Simulation summary

1. Na2Zn11Al6 (R-3m), wavelength: 633, thickness: 10: PBEsol, for the best-conducting or the mean polarisation energy of the lowest plasmon for the best-conducting or the mean polarisation 12.64 eV
2. Hg2TeF5 (P41212): r²SCAN, for the best-conducting or the mean polarisation energy of the lowest plasmon for the best-conducting or the mean polarisation 2.24 eV
3. Cu24MgAl7S32 (Cm): r²SCAN, for the best-conducting or the mean polarisation energy of the lowest plasmon for the best-conducting or the mean polarisation 2.00 eV
4. AgZnIn4 (I422): r²SCAN, for the best-conducting or the mean polarisation energy of the lowest plasmon for the best-conducting or the mean polarisation 10.95 eV